DFT results

MnFe$_{14}$Al [Cmmm, #65], (111)-oriented surface by DFT (r2SCAN) → surface energy per unit area 2.4 J/m^2
Sc$_2$SbS [Pnma, #62] by DFT (r2SCAN) → net spin moment 0.0 μB per atom
Ge2SiS6 [Ibam] by r2SCANh → formation energy -0.5 eV per atom
Rb$_4$RuO$_5$ [C2, #5], (110)-oriented surface by DFT (r2SCAN) → surface energy per unit area 0.3 J/m^2
Sm$_4$Ni$_3$Rh [Pmm2, #25] by DFT (r2SCAN) → r2SCAN resistivity of a square wire of width 8 nm at 300 K, including any spin-orbit correction 37.8 μΩ cm, electron mean free time in the Drude model at 300 K 8.5 fs, phonon-limited resistivity at 77 K from the Ziman formula (r2SCAN, including any spin-orbit correction) 7.33 μΩ cm, intraband plasma energy at the r2SCAN level 4.04 eV, r2SCAN phonon-limited temperature coefficient of resistivity α at 300 K with any correction for spin-orbit coupling 0.344 % per K, r2SCAN electrical resistivity anisotropy ratio (max/min, including any SOC correction) 2.08
HfTa$_3$Si$_2$ [Fmm2, #42], (131)-oriented surface by DFT (r2SCAN) → surface energy per unit area 2.6 J/m^2
Cd$_2$GeI$_6$ [R-3m, #166] by r2SCAN+rVV10 → mean atomic volume 36 Å^3/atom
Sr$_3$Ga$_2$O$_6$ [R-3, #148] by DFT (r2SCAN) → K$_0$ 98 GPa
Sc$_4$PtTe [Pnma, #62] by DFT (r2SCAN) → computed energy band gap 0.0 eV
CuZn$_2$AlSe$_4$ [I-4, #82], temperature: 300 by Boltzmann equation in the hybrid HSE06 → directionally averaged HSE06 κ$_L$ at 300 K 7.77 W/m·K, lattice thermal conductivity along the least conductive direction at 300 K (BTE, HSE06) 7.52 W/m·K, ratio of largest to smallest principal lattice thermal conductivity at 300 K from the phonon Boltzmann equation at the HSE06 level 1.05, mean fractional phonon linewidth ⟨Γ/ω⟩ at T = 300 K from HSE06 1.3 %, HSE06 BTE fraction of phonon thermal conductivity arising from intermode tunneling at 300 K 1.48 %
ScFe2B2 [Cmmm] by r2SCAN+DMFT at 600 K with a fixed double counting, paramagnetic, from the conductivity under 0.5 eV → plasma energy from the DMFT conductivity integrated up to 0.5 eV 3.10 eV
CaFeV(P$_2$O$_7$)$_2$ [P1, #1] by r2SCAN+U → mass density 3.12 g/cc, energy above the lowest-energy combination of other phases 19 meV per atom
Sr$_4$Pt [Cmce, #64] by r2SCAN+rVV10 → mass density 4.02 g/cc, energy above the lowest-energy combination of other phases 1 meV per atom, crystal binding energy relative to isolated atoms 3.21 eV per atom, Fermi-level density of states 0.64 per eV per atom
La$_2$Rh$_6$B [Fm-3m, #225], (110)-oriented surface by DFT (r2SCAN) → WF 3.6 eV
Mg$_3$Si$_9$B$_{36}$C [R3m, #160] by DFT (r2SCAN) → hydrostatic piezoelectric charge coefficient 2.6 pC/N, lowest principal piezoelectric d coefficient (E ∥ polar axis) -0.3 pC/N, highest piezoelectric charge constant in shear 2.7 pC/N, max. thickness-shear k² 0.7 %
RbNb$_6$Se$_8$ [P-3, #147] by r2SCAN+rVV10 → formation energy -1.1 eV per atom